DFT results

optPBE-vdW run on rhombohedral Cu2CoTi3S8 (R-3m) finished: DOS near EF (about ±0.4 eV) = 0.470 states/eV per atom, spin polarization near the Fermi level = 15.74 %, highest spin magnetic moment among all atomic sites = 0.357 Bohr magnetons
GGA-PBEsol run on orthorhombic Hf2Nb3MoN6 (Amm2) finished: DOS near EF (about ±0.4 eV) = 0.356 states/eV per atom